Simulation summary

formula, space group, system, functional, remark, result
MgLa2TlN, P4/mmm, -, HSE, -, formation energy from the elements -0.79 eV atom⁻¹
monoclinic MgZnCd2Te3Se, Cm, -, GGA-PBEsol, doubtful, ⟨ε_∞⟩ 7.888; direction-averaged n(0) 2.809
MoPt2, Immm, +0.8% biaxial strain in the (100) plane, HSE, -, lowest Γ-point phonon frequency excluding acoustic modes (imaginary reported as negative) 109.3 1/cm
monoclinic SrPdIn, C2/m, -, GGA-PBEsol, -, lowest Γ-point phonon frequency excluding acoustic modes (imaginary reported as negative) 74.83 1/cm; electron-phonon coupling constant λ 0.352; electronic mean free path ℓ at room temperature 7.326 nm
triclinic BeAlGaTe3Se, P1, -, HSE, -, average bond length from Ga to its 4 closest atoms 2.595 Å
tetragonal YCo2Ag, P4/mmm, -, GGA-PBEsol, -, electronic DOS in a window of about ±0.2 eV centered on the Fermi energy 1.096 states/eV per atom; average Fermi velocity 2.257 10⁵ m/s; spin polarization near the Fermi level -86.04 %; modulus of rigidity (Hill average) 55.27 GPa; polycrystalline Young's modulus (Hill) 144.5 GPa; elastic modulus C11 187.0 GPa
trigonal TiWS3Se, P3m1, -, GFN1-xTB (tight binding), doubtful: it relaxed to a cell whose proportions differ from the given one's by over 8%, electronic DOS in a window of about ±0.2 eV centered on the Fermi energy 0.771 states/eV per atom; modulus of rigidity (Hill average) 22.34 GPa; polycrystalline Young's modulus (Hill) 59.51 GPa; elastic modulus C11 161.9 GPa; elastic modulus C12 41.20 GPa; elastic modulus C13 16.38 GPa
monoclinic Hg4S3Se, Cm, -, r2SCAN+rVV10, -, theoretical bandgap energy 0.00 eV